First-principles data

We ran r²SCAN on FrReO4 (space group I41/a) and found that its E_form is -2.02 eV/atom.
We ran r²SCAN on Fe3Ni6Ge (space group P21/m) and found that its E_form is -0.12 eV/atom.
When Br8 Li5 W1 (space group Cmmm, #65) is calculated with r2SCAN+U, the E_form is -1.43 eV/atom.
When As1 Co1 Cr1 (space group Pnma, #62) is calculated with r²SCAN, the E_form is -0.21 eV/atom.
We ran r²SCAN on Al1 C2 Zn1 Zr4 (space group P-6m2, #187) and found that its E_form is -0.66 eV/atom.
When Ir2 N1 Zr6 (space group P21/c, #14) is calculated with r²SCAN, the E_form is -0.90 eV/atom.
When As1 La1 Pd1 Rh1 Sb1 (space group P4/nmm, #129) is calculated with r²SCAN, the E_form is -0.99 eV/atom.
When Nb3IBr7 (space group P3m1) is calculated with r2SCAN+rVV10, the E_form is -1.05 eV/atom.
When Br8 Cd1 Sr3 (space group C222, #21) is calculated with r2SCAN+rVV10, the E_form is -2.00 eV/atom.
We ran r²SCAN on Ca2 Pd6 Pt3 Sr1 (space group R-3m, #166) and found that its E_form is -0.62 eV/atom.
When Ac1 O6 W1 Y1 (space group P312, #149) is calculated with r²SCAN, the E_form is -3.22 eV/atom.
We ran r2SCAN+U on Cr1 Nb1 O4 (space group I-4m2, #119) and found that its E_form is -2.69 eV/atom.
We ran r²SCAN on Au2 Y3 Zn9 (space group Immm, #71) and found that its E_form is -0.47 eV/atom.
When C1 O5 Pb3 (space group Pnma, #62) is calculated with r2SCAN+rVV10, the E_form is -1.42 eV/atom. When C1 O5 Pb3 (Pnma) is measured, the formation enthalpy is -273 kcal/mol (298 K).
We ran r²SCAN on Hf1 Ru5 Sc4 (space group P4/mmm, #123) and found that its E_form is -0.64 eV/atom.
When N1 Rh2 Zr4 (space group Fd-3m, #227) is calculated with r²SCAN, the E_form is -1.11 eV/atom.